Calculations on C10H8Br2Cl2N2Pd (P-1) (at a pressure of 2 GPa) with PET-MAD-S 1.6+D3(BJ) (machine-learned potential) (remark: without LO-TO splitting) yield a top zone-centre optical mode of 3245 cm^-1. With rVV10, we obtain for monoclinic benzene (C6H6) (P21/c) (remark: without LO-TO splitting) a top zone-centre optical mode of 3111 cm^-1.